PBEsol on r²SCAN geometries run on cubic hafnium(IV) carbide (space group Fm-3m), Ti dissolved, rich limits from the elemental reference phases or the onset of spontaneous vacancy formation, neglecting secondary compound phases (remark: the same calculation in r2SCAN missed its lab check; this route is in doubt) finished: activation energy for Hf-vacancy-mediated diffusion at equilibrium under Hf-rich conditions, referenced to the most stable site = 13.35 eV, activation energy for Hf-vacancy-mediated diffusion at equilibrium under C-rich conditions, referenced to the most stable site = 12.13 eV